Computed values

DFT (PBEsol) predicts that wurtzite CdTe (10-10) (space group P63mc) (t_film = 15.9 Å) has an E_vac − E_VBM of 5.27 eV. As measured, CdTe (F-43m) has an ionisation energy of 5.8 eV. HSE06@PBE gives the (001) surface of moganite (SiO2) (space group C2/c) (13.7 Å film) an E_vac − E_VBM of 8.10 eV. Experiment gives SiO2 (amorphous) an ionisation energy of 9.4 eV. PBE+D3(BJ) gives a sheet of MoSeTe (space group Pm) (1 layer) an E_vac − E_VBM of 4.96 eV. DFT (PBEsol) gives orthorhombic LaTaO4 (010) (t_film = 22.0 Å) an E_vac − E_VBM of 6.31 eV.